Computed values

crystal  space group  theory  remark  result
orthorhombic Ag4AuGa  Amm2, #38  r²SCAN  metallic, and in good metals electrons carry most of the heat  B/G ratio 4.22; speed of longitudinal sound waves 3.53 km/s; shear wave velocity 1.50 km/s; average sound velocity 1.69 km/s; characteristic Debye temperature Θ 196 K; κ_min 0.55 W m⁻¹ K⁻¹
triclinic PuI2F4  P-1, #2  r2SCAN+rVV10  -  volume magnetization μ0M 0.32 T; spin polarization at the Fermi level 79 %
weberite Na2MnCrF7  -  r2SCAN+U  -  effective mass of electrons in the (001) plane 14 m0
monoclinic Rh2IrAl8  Cm, #8  r²SCAN  -  ρλ product along the least favorable axis 31.5 ×10⁻¹⁶ Ω m²
tetragonal Rh5Zn4Ge  P4/mmm, #123  r²SCAN  -  electron occupation of the 4p subshell per germanium atom 2.7; normalized first moment of the occupied Ge 4p projected density of states about EF -5.01 eV
monoclinic MnSn2O2Br2  C2/m, #12  r2SCAN+U+rVV10  -  net magnetic moment μ 0.00 μB per atom
monoclinic C8H4O4Zn  P2_1/c, #14  r2SCAN+rVV10  -  effective mass of holes in a direction inclined at 5° to [10−1] 7.8 m0; mh* (∥ b) 8.3 m0; effective mass of holes in a direction inclined at 11° to [101] 31 m0
monoclinic TiV4Mn  C2/m, #12  r²SCAN  -  atomic volume 13.9 Å³ per atom
tetragonal CaY2F8  P4/mmm, #123  r2SCAN shifted to the HSE06 gap  -  direct optical absorption onset E_onset at 1 μm⁻¹ 10.05 eV; theoretical onset energy in excess of the band gap Eg 0.82 eV; direct optical absorption onset E_onset at 10 μm⁻¹ 10.50 eV; α_direct at λ = 589 nm 0.00 per μm; ideal solar cell efficiency η (thickness L = 0.5 μm, direct absorption) 0.0 %
tetragonal Zr5Rh  P4/mmm, #123  r²SCAN  -  ρλ product along the least favorable axis 22.5 ×10⁻¹⁶ Ω m²
trigonal Ni3CuGa2  P-3m1, #164  r²SCAN  -  400–700 nm absorption cross section per volume of a sphere in water in the small-particle limit 26 μm²/μm³; 700–1350 nm absorption cross section per volume of a sphere in water in the small-particle limit 6.9 μm²/μm³
hexagonal ordered Zr2Sn0.5Ge0.5C  P-6m2, #187  r²SCAN  -  ρλ product along the least favorable axis 67.0 ×10⁻¹⁶ Ω m²
tetragonal La5ZnAl4  P4/mmm, #123  r²SCAN  -  unscreened Drude plasma energy 3.04 eV; smallest principal value of unscreened ħω_p 2.88 eV; position of the lowest plasmon resonance 11.94 eV; localized surface plasmon resonance quality factor −ε1/ε2 at 633 nm 0.12; solar energy absorption of an opaque layer 39 %; visible light transmittance of a 10 nm film 17 %
monoclinic Rb3TlCe2Se6  C2/m, #12  r2SCAN+rVV10  -  electron occupation of the 4f subshell per cerium atom 1.0; occupied Ce 4f band center relative to the valence band maximum -1.03 eV; electron occupation of the 4p subshell per selenium atom 4.7; occupied Se 4p band center relative to the valence band maximum -1.66 eV
CsCeSn2Br8  P-1  r2SCAN+U  -  volume magnetization μ0M 0.024 T
tetragonal SrMgPt  P4/nmm, #129  r²SCAN  -  G 26.0 GPa; elastic modulus 66.9 GPa; Poisson's ratio ν 0.29; calculated density 6.93 g/cc; bulk modulus B 52.3 GPa; A^U 0.48